Calculated properties

formula  symmetry  theory  result
trigonal AcInPuO6  P-31c  r2SCAN+U  Pu-projected spin moment magnitude from a calculation with spin-orbit coupling 2.01 μB; total spin moment (SOC included) 1.93 μB per formula unit
monoclinic Pb2CuPuO8  C2/m  r2SCAN+U  Cu-projected spin moment magnitude from a calculation with spin-orbit coupling 0.66 μB; Pu-projected spin moment magnitude from a calculation with spin-orbit coupling 1.61 μB
orthorhombic Gd2Ir2Be  Immm  DFT (r2SCAN)  Gd-projected spin moment magnitude from a calculation with spin-orbit coupling 7.07 μB; total spin moment (SOC included) 14.49 μB per formula unit
triclinic Li4MnVW2O12  P1  r2SCAN+U  Mn-projected spin moment magnitude from a calculation with spin-orbit coupling 3.31 μB
BiPuCl6  R-3  r2SCAN+rVV10  Pu-projected spin moment magnitude from a calculation with spin-orbit coupling 4.53 μB; total spin moment (SOC included) 4.84 μB per formula unit
Mn6Co5Pt  Immm  DFT (r2SCAN)  Mn-projected spin moment magnitude from a calculation with spin-orbit coupling 3.19 μB; Co-projected spin moment magnitude from a calculation with spin-orbit coupling 1.29 μB; Pt-projected spin moment magnitude from a calculation with spin-orbit coupling 0.29 μB; total spin moment (SOC included) 25.26 μB per formula unit
triclinic Ba3Bi2RuO9  P-1  DFT (r2SCAN)  Ru-projected spin moment magnitude from a calculation with spin-orbit coupling 1.61 μB
rhombohedral Cs2PuTa3O12  R-3m  DFT (r2SCAN)  Pu-projected spin moment magnitude from a calculation with spin-orbit coupling 1.08 μB
monoclinic Tl5USe5  C2/m  r2SCAN+rVV10  U-projected spin moment magnitude from a calculation with spin-orbit coupling 1.28 μB
triclinic FePd8Au3  P-1  DFT (r2SCAN)  Fe-projected spin moment magnitude from a calculation with spin-orbit coupling 3.63 μB; Pd-projected spin moment magnitude from a calculation with spin-orbit coupling 0.19 μB; total spin moment (SOC included) 5.12 μB per formula unit
monoclinic RaFe2Se3  Pm  r2SCAN+rVV10  Fe-projected spin moment magnitude from a calculation with spin-orbit coupling 3.19 μB
monoclinic Sr4AmTi5O15  C2/m  r2SCAN+U  Am-projected spin moment magnitude from a calculation with spin-orbit coupling 5.97 μB; total spin moment (SOC included) 6.71 μB per formula unit
triclinic Li2PbUCl8  P-1  r2SCAN+U  U-projected spin moment magnitude from a calculation with spin-orbit coupling 1.76 μB; total spin moment (SOC included) 1.89 μB per formula unit
tetragonal NiRh4Zn2Sn  P4/mmm  DFT (r2SCAN)  Ni-projected spin moment magnitude from a calculation with spin-orbit coupling 1.20 μB; Rh-projected spin moment magnitude from a calculation with spin-orbit coupling 0.34 μB; total spin moment (SOC included) 2.37 μB per formula unit
monoclinic Rb2ReO4  C2/m  DFT (r2SCAN)  Re-projected spin moment magnitude from a calculation with spin-orbit coupling 0.28 μB
monoclinic Tl2HgPuS4  P2/m  r2SCAN+rVV10  Pu-projected spin moment magnitude from a calculation with spin-orbit coupling 3.83 μB
triclinic CaFe2NpO6  P1  r2SCAN+U  Fe-projected spin moment magnitude from a calculation with spin-orbit coupling 3.38 μB; Np-projected spin moment magnitude from a calculation with spin-orbit coupling 1.02 μB; total spin moment (SOC included) 0.94 μB per formula unit
monoclinic AgPb5Cl12  C2/m  r2SCAN+rVV10  Ag-projected spin moment magnitude from a calculation with spin-orbit coupling 0.38 μB
monoclinic AgTeO4  P2/m  r2SCAN+rVV10  Ag-projected spin moment magnitude from a calculation with spin-orbit coupling 0.44 μB
RbPt4O8  R-3m  DFT (r2SCAN)  Pt-projected spin moment magnitude from a calculation with spin-orbit coupling 0.13 μB; total spin moment (SOC included) 0.99 μB per formula unit
trigonal Cs3TlCa2Cl9  P-3m1  r2SCAN+rVV10  Tl-projected spin moment magnitude from a calculation with spin-orbit coupling 0.29 μB
monoclinic CuPuCl4  C2/c  r2SCAN+rVV10  Pu-projected spin moment magnitude from a calculation with spin-orbit coupling 4.55 μB; total spin moment (SOC included) 4.86 μB per formula unit
tetragonal Ce4ThN5H4  I-4  DFT (r2SCAN)  Ce-projected spin moment magnitude from a calculation with spin-orbit coupling 0.21 μB; total spin moment (SOC included) 0.97 μB per formula unit
tetragonal Ba2TaS4  I4/mmm  r2SCAN+rVV10  Ta-projected spin moment magnitude from a calculation with spin-orbit coupling 0.26 μB